DFT results

r2SCAN on HSE06 geometries run on wurtzite GaN (space group P63mc), Al on Ga's site next to Ca on Ga's site, charge +1, spin 1, about C1 symmetry, nucleus: Ga with 4 N at 1.92 to 1.96 Å, 4.05 Å from the atom with the most spin finished: e²qQ/h for ⁶⁹Ga = 15.9 MHz, Voronoi spin population of the atom = -0.007 electrons